DFT results

Cs2BiAsO4 (C2), on the lattice of Cs2BiSbO4 by DFT (PBE) => average nearest-neighbour interatomic distance 2.221 Å, mean distance between the arsenic site and the 4 closest atoms 2.014 Å
NbO6Pb2Sc (Amm2, No. 38), lattice fixed to that of Pb2InNbO6 by DFT (PBEsol) => average nearest-neighbour interatomic distance 2.033 Å, mean distance between the scandium site and the 6 closest atoms 2.129 Å